EAM (force field) predicts that Pt2PdAl [P4/mbm] (remark: doubtful) has a V/N of 15 Å³/atom.

r2SCAN meta-GGA gives Sn3AsO4F3 [R3] a lowest optical-branch frequency at the BZ center (negative for an imaginary mode) of 58.26 1/cm, a mean high-frequency relative permittivity of 3.468, a long-wavelength refractive index n∞ averaged over polarisation directions of 1.862 and an optical anisotropy Δn (ne − no) of 0.027.

AM05 gives MnCoNi3 [Cm] a magnetization M of 1.1 Bohr magnetons per atom.

GGA-PBEsol gives orthorhombic GaIn2P3 [Imm2] a bulk modulus K of 72 GPa.

When unstrained MoRh (phase not stated) is measured, the band gap is 0 eV (a metal, no gap). HISS gives B19 MoRh [Pmma] (+2.4% uniaxial strain along [010]) a computed bandgap energy of 0.0 eV.

r2SCAN+D3(BJ) predicts that trigonal Sn3SSe5 [P3m1] has a mh* (harmonic average over directions) of 0.535 m_0.

r2SCAN meta-GGA gives monoclinic SrTaP2O8 [C2/m] (biaxial ε∥ = +1%, (001) plane) a N(E) within ~0.4 eV of EF of 0.322 states/eV per atom, a strain energy of 0.748 meV per atom and a half-trace of the in-plane stress tensor (compression negative) of 0.873 GPa.

HISS+SOC gives trigonal ZrGe2O6 [P-31m] a computed bandgap energy of 6.3 eV.

GGA-PBEsol gives rhombohedral Y2Ir3Cu [R-3m] a ρ_calc of 13.30 g/cm^3, an average distance from each atom to its closest neighbor of 2.709 angstrom, an a-axis lattice constant of 5.361 angstrom, a lattice constant c of 12.31 angstrom and an average Ir-site bond length (6 nearest neighbors) of 2.644 angstrom.

r2SCAN meta-GGA predicts that monoclinic CaCuBiTe3 [P21/m] has an enthalpy of formation of -0.7 eV per atom.

vdW-DF2 gives hexagonal Na3Sr3AsSb2 [P-62m] (1.5 GPa) a V/N of 31 Å³/atom.

PET-MAD-S 1.6 (machine-learned potential) gives tetragonal RbIF [I4/mmm] a frequency of the highest optical mode at Γ in the computed cell of 280.2 1/cm.

r2SCAN+D3(BJ) predicts that monoclinic Al3GaSe2S2 [Pm] has an enthalpy of formation of -0.9 eV per atom.

GGA-PBEsol gives monoclinic Zn2HgGe3As6 [C2] an enthalpy of formation of 0.0 eV per atom.

GGA-PBEsol predicts that trigonal CsNa5Bi2 [P3m1] (remark: without LO-TO splitting) has an ω_max(Γ) of 192 1/cm.

PET-OMat-S (machine-learned potential) gives rhombohedral V3Mo3Pd2 [R32] an enthalpy of formation of 0.0 eV per atom.

PET-OMat-S (machine-learned potential) predicts that monoclinic CoAg4Sn [C2/m] has a bulk modulus K of 87 GPa.

HSE06 hybrid DFT gives tetragonal Sc2HfCu [P4/mmm] a Debye temperature (elastic) of 299.9 K.

PET-OMAD-S (machine-learned potential) predicts that L12 Ag3Mg [Pm-3m] has a lowest optical-branch frequency at the BZ center (negative for an imaginary mode) of 107.8 1/cm.

Experimentally, unstrained MoSi2 (C40, hexagonal, P6222) has a density of 6.29 g/cm³ (X-ray). Experimentally, unstrained MoSi2 (CrSi2 type (C40), high-temperature, P6222) has c = 6.559 Å. r2SCAN meta-GGA predicts that beta-MoSi2 [P6222] (biaxial ε∥ = +1.2%, (10-10) plane) has a lattice constant c of 6.656 angstrom, a ρ_calc of 6.215 g/cm^3, an average distance from each atom to its closest neighbor of 2.578 angstrom, a min. Si–1NN distance of 2.569 angstrom, a maximum distance from Si to its first-shell neighbors of 2.690 angstrom and a (10-10) out-of-plane strain of -0.521 %.

r2SCAN meta-GGA gives rhombohedral Lu2Al2GaN5 [R-3m] (-1.2% [1-100] uniaxial strain) a computed bandgap energy of 1.4 eV.

r2SCAN meta-GGA gives rhombohedral KLa2FeO6 [R-3] an enthalpy of formation of -2.5 eV per atom.

GGA-PBEsol gives tetragonal Rb2Ca2H4ClF [I4/mmm] an enthalpy of formation of -1.2 eV per atom.

HSE06 hybrid DFT gives rhombohedral MgCdZn3S5 [R3m] (+1% [1-100] uniaxial strain) a computed minimum vertical band gap of 2.863 eV.